Compound	Space group	System	Functional	Remark	Ionization potential [eV]
SnGeSe2	P21/m	sheet, 1 layer	HSE06@PBE	-	5.00
3R-MoSSe	R3m	sheet, 2 layers	LDA	doubtful	4.51
rutile VO2 (001) surface	-	4.3 Å thick film	r2SCAN	-	5.35
monoclinic HfSSe	P2/m	two-dimensional structure, 3 monolayers	HSE06@PBE	-	6.26
monoclinic SnPtSe4	C2/c	two-dimensional structure, thickness 1 layer	PBE	-	5.89
orthorhombic Si3CSn2 (100) surface	Imm2	11.2 Å thick film	AM05	-	4.49
rhombohedral KCrS2 (11-20) surface	R-3m	7.2 Å thick film	PBEsol	-	3.27
WPBr	-	two-dimensional structure	PW91	doubtful	3.25
rhombohedral As2Se3	R-3m	two-dimensional structure, thickness 1 layer	r²SCAN+rVV10	-	5.48
orthorhombic ZrGe2SiO8 (100) surface	Cmmm	9.3 Å thick film	SCAN	-	7.18
rhombohedral MgZn4S4Se (11-20) surface	R3m	7.8 Å thick film	PBEsol+D3	-	6.09
orthorhombic Ag3PS4 (100) surface	Pmn2_1	3.8 Å thick film	PBE	-	5.29